{"compound": "amorphous multicomponent oxide with In, Ga and Zn cations in a mole ratio of 2:3:1", "system": "O atom (bonded to 2 In and 2 Ga; 3.12 Å from the defect) at an O vacancy holding one H (charge +1; as H on metal; the missing O was bonded to 2 Ga and 1 Zn; nearest metals Ga at 1.7 Å, Ga at 1.7 Å, Zn at 2.6 Å, Ga at 3.5 Å and Zn at 3.5 Å)", "method": "r2SCAN meta-GGA", "remark": "not checked against measurements; a learned potential made the glass; includes a lasting rearrangement of the glass; without the cell's charged background, about 0.2 eV higher per unit of positive charge; with the core hole its sign may differ", "initial-state O 1s binding-energy shift (relative to its element's mean in the defect-free film) [eV]": 0.99, "initial-state O 1s binding-energy shift (relative to the same atom without the defect) [eV]": 0.23}
{"compound": "Si2N2O", "space_group": "Cmc21", "system": "C on N's site next to a vacancy of N, in its lowest form at each charge", "method": "DD-r2SCAN", "remark": "the supercell may bias an open shell's anisotropy; not checked against measurements", "slope of the formation energy with tensile biaxial strain in the (001) plane (charge -1, Fermi level at the valence band top) [meV/%]": 108, "slope of the formation energy with tensile strain under uniaxial stress along [100] (charge -1, Fermi level at the valence band top) [meV/%]": -3}
{"compound": "ordered Mg0.75Cd0.25Te", "space_group": "No. 215", "system": "ruthenium interstitial defect, ordered phase of the alloy", "method": "DD-RSH-CAM", "remark": "a lower state may be missing; spin-orbit coupling matters here, and is left out; less sure for a partly filled d or f shell; a charge may not be stable; this method missed its lab check", "transition level above valence band (+3/+2) [eV]": 0.11, "transition level below conduction band (+3/+2) [eV]": 3.25, "transition level above valence band (+2/+1) [eV]": 0.17, "transition level below conduction band (+2/+1) [eV]": 3.18, "transition level above valence band (0/-1) [eV]": 3.31, "transition level below conduction band (0/-1) [eV]": 0.04}
{"compound": "cubic Y2O3", "space_group": "No. 206", "system": "complex formed by a silicon dopant on an yttrium site and an oxygen vacancy, charge 0, spin 1/2, on the Y site with 6 O at a mean 2.28 Å, about C1 symmetry, nucleus: O with 1 Si at 1.68 Å and 3 Y at 2.41 to 2.48 Å, 1.68 Å from the atom with the most spin", "method": "HSE06 hybrid DFT", "remark": "this charge is never the stable one", "net p spin on the atom (in its PAW sphere) [electrons]": 0.027}